{"compound": "cubic CoSi(110) on a cubic Na2S(110) substrate", "method": "r²SCAN+rVV10", "remark": "this method failed a lab check: work of separation", "ideal work of separation [J/m²]": 1.14}
{"compound": "fcc Al(111) on an orthorhombic Cd2GeAs4(100) substrate", "method": "r²SCAN+rVV10", "remark": "this method failed a lab check: work of separation", "ideal work of separation [J/m²]": 1.03}
{"compound": "interface of InGaAs (In content 31.25%) with GaAsP (P content 6.25%) on a (001) GaAs substrate", "method": "HSE06 + SOC", "conduction-band offset (GaAs0.9375P0.0625 minus In0.3125Ga0.6875As) [eV]": 0.321, "valence-band offset (In0.3125Ga0.6875As minus GaAs0.9375P0.0625) [eV]": 0.155, "calculated band gap of In0.3125Ga0.6875As [eV]": 0.878, "calculated band gap of GaAs0.9375P0.0625 [eV]": 1.35}
{"compound": "I4/mmm Pt2Si(100) on Pm-3m NbO(100)", "method": "r²SCAN+rVV10", "ideal work of separation [J/m²]": 3.72, "smallest cross-interface atomic separation [Å]": 2.63, "ΔΦ (Pt2Si relative to NbO) [eV]": 1.87}
{"compound": "TiO2(110) [P4_2/mnm]/cubic BP(110) heterointerface", "method": "r²SCAN+rVV10 with HSE06 band edges", "valence-band offset (TiO2 minus BP) [eV]": -1.93, "conduction-band offset (TiO2 minus BP) [eV]": -0.508}
{"compound": "cubic AlP(110) on an orthorhombic SnS(100) substrate, fit 2", "method": "r²SCAN+rVV10", "ideal work of separation [J/m²]": 0.356, "smallest cross-interface atomic separation [Å]": 2.33, "interface dipole [eV]": 1.11}
{"compound": "P-3m1 Co2AlSi2(11-20) on P63/mmc MoS2(0001)", "method": "r²SCAN+rVV10 with HSE06 band edges", "remark": "this method failed a lab check: a barrier's change between two metals on one substrate", "φBn [eV]": 0.515, "φBp [eV]": 0.931}
{"compound": "Bi2Te2Se/GaSe heterobilayer", "method": "r²SCAN+rVV10 with HSE06 band edges", "conduction-band offset (Bi2Te2Se minus GaSe) [eV]": -1.60}
{"compound": "monoclinic HgCdO2(100) on a tetragonal SnO2(110) substrate", "method": "r²SCAN+rVV10", "ideal work of separation [J/m²]": 0.958, "smallest cross-interface atomic separation [Å]": 2.10, "interface dipole [eV]": -0.551}
{"compound": "rhombohedral NaHF2(11-20) on a hexagonal AlN(11-20) substrate", "method": "r²SCAN+rVV10", "ideal work of separation [J/m²]": 2.82, "smallest cross-interface atomic separation [Å]": 1.02, "interface dipole [eV]": -1.72}
{"compound": "CdY/a-HfSiO4 interface", "method": "DFT (r2SCAN)", "remark": "a learned potential made the glass; this method failed a lab check: effective work function on HfO₂", "effective work function of the metal on the dielectric [eV]": 3.67}
{"compound": "Pna21 MgGeN2(100) on I4/m Ga2Te5(100)", "method": "r²SCAN+rVV10", "ideal work of separation [J/m²]": 0.581, "smallest cross-interface atomic separation [Å]": 2.01, "interface dipole [eV]": -0.131}